Simulation summary

HfCoAl (P31m, #157), ruthenium-on-cobalt substitution (9-fold site), site fraction 1/9 by GGA-PBEsol -> density of states within about 0.4 eV of the Fermi level 0.697 states/eV per atom
Nb5VCoRh (Pmm2) by PET-OMat-S (machine-learned potential) -> volume 16 Å³ per atom
chalcopyrite-type CuPN$_2$, indium-on-copper substitution, In doping level: 25% by HSE -> computed widest gap near the Fermi level 1.255 eV, computed gap between filled and empty levels 0.955 eV
Ti$_4$CO$_5$ (P-1, #2), neutral oxygen vacancy defect (site 1 of 3), 30-atom supercell by SOGGA11 -> density of states within about 0.4 eV of the Fermi level 0.395 states/eV per atom
BaZnSi (P6$_3$/mmc, #194) by HSE (remark: doubtful: it includes the strain energy of another functional's geometry) -> energy of formation -0.4 eV per atom
Au$_8$Ag(110) slab (I4/mmm, #139), 6.1 Å thin film by GGA-PBEsol (remark: doubtful) -> density of states within about 0.2 eV of the Fermi level 0.322 states/eV per atom
Sr$_3$As$_2$ (tristrontium diarsenide) (Immm, #71) by r2SCAN+rVV10 -> computed band gap 0.3 eV
Sr$_2$Mg$_2$Zn$_3$CuSi$_4$ (Cm, #8) by GGA-PBEsol -> mean distance from Zn to its 3 nearest neighbours 2.442 Å, mean distance from Cu to its 3 nearest neighbours 2.392 Å
Ga2NP (Pmc21), (110) surface, 9.1 Å film by GGA-PBEsol -> electron affinity 4.0 eV
Zr$_4$HF$_3$ (I-42m, #121) by r²SCAN -> energy of formation -1.8 eV per atom
ordered PtS$_{0.6}$SeTe$_{0.4}$ (P3m1, #156) by rev-vdW-DF2 -> density of states within about 0.4 eV of the Fermi level 0.257 states/eV per atom
Co4ZnSi3 (R3), neutral Zn-on-Co antisite (next to 6 Co, 5 Si and 2 Zn), 32-atom cell, from the pure elements by PET-OMat-S (machine-learned potential) -> defect formation energy 1.0 eV
Ag$_5$Cu$_2$ (C2/m, #12) by LDA (remark: doubtful: it includes the strain energy of another functional's geometry) -> energy of formation 0.1 eV per atom
Sn$_3$O$_4$ (tritin tetraoxide) (P2$_1$/c, #14), tungsten-on-tin substitution (6-fold site), site fraction 1/12 by rVV10 (remark: doubtful: the moment doesn't fit the electron count, so bands are partly filled on this k-mesh) -> net spin moment of the cell 0.963 μB, largest spin moment on one atom 0.454 μB
Mg$_6$Si$_2$N(111) slab (Fm-3m, #225), 14.6 Å thin film by GGA-PBEsol -> density of states within about 0.2 eV of the Fermi level 0.243 states/eV per atom
c-titanium disulphide, calcium-on-titanium substitution, site fraction 1/16 by HSE (remark: doubtful: it includes the strain energy of another functional's geometry) -> substitution energy 2.3 eV
Sc3Pt3CuGe2 (P31m), Y substituting for Sc, 1 in 9 by r²SCAN -> substitution energy 0.0 eV
In2GaAl2As5 (Imm2), neutral Al-on-In antisite (site 1 of 2), 30-atom cell, from the pure elements by r²SCAN -> defect formation energy -0.5 eV
RuPdZnGa(110) slab (F-43m, #216), 6.4 Å thin film by r2SCAN+rVV10 -> surface energy 2.0 J/m²
Ta2AlC MAX phase (P63/mmc), (10-10) surface, 8.0 Å film by HSEsol+SOC -> work function 4.3 eV
YVO$_4$ (yttrium vanadate) (I4$_1$/amd, #141) by DD-PBE0 -> computed widest gap near the Fermi level 5.239 eV, computed gap between filled and empty levels 5.239 eV [experiment: band gap 3.5 eV (host of activated phosphor)]
Mg3YNi8 (R3m), Cd substituting for Mg (next to 4 Mg and 12 Ni), 1 in 12 by r²SCAN -> substitution energy 0.6 eV
GaAl$_6$PAs$_6$ (R3m, #160), neutral arsenic on the aluminum site (site 3 of 6), 42-atom cell, μ$_i$ = μ$_i$(pure element) by r²SCAN -> defect formation energy 2.7 eV
Zr$_2$AgIn (I4/mmm, #139), lead-on-indium substitution, site fraction 1/8 by PET-OMat-S (machine-learned potential) -> substitution energy 0.2 eV
SrFeB (P4/nmm, #129), sodium-on-strontium substitution, site fraction 1/8 by HSE -> density of states within about 0.4 eV of the Fermi level 0.362 states/eV per atom, spin polarisation near the Fermi level -2.09 %, net spin moment of the cell 11.42 μB, largest spin moment on one atom 1.633 μB
Sc$_2$S$_2$Se(100) slab (Immm, #71), 7.4 Å thin film by HSE -> computed smallest direct gap 2.265 eV
Ti6WIr5 (Cmmm), (010) surface, 6.4 Å film by r²SCAN -> density of states within about 0.2 eV of the Fermi level 0.772 states/eV per atom
Li$_2$BaSiSSe$_3$ (Cm, #8), antimony-on-selenium substitution (site 1 of 2), site fraction 1/12 by AM05 -> net spin moment of the cell 0.998 μB, largest spin moment on one atom 0.257 μB
Zn$_2$OS (I-42d, #122), chlorine-on-oxygen substitution, site fraction 1/10 by r²SCAN -> lattice constant a 5.013 Å, lattice constant c 10.09 Å, mean distance from the doped site to its 4 nearest neighbours 2.489 Å, change in volume per atom 4.097 %
KPO$_2$H$_2$ (C2/c, #15), neutral hydrogen vacancy defect, 24-atom supercell by r2SCAN+D3(BJ)-ATM (remark: doubtful: the result may have an error that comes from the set-up or the analysis) -> largest spin moment on one atom 0.131 μB
SrAu$_8$Ag$_3$ (Cm, #8), lithium-on-silver substitution (next to 3 Ag, 12 Au and 1 Sr), site fraction 1/9 by GGA-PBEsol -> substitution energy -1.1 eV
AgHS (Aem2) by LDA -> computed smallest direct gap 2.118 eV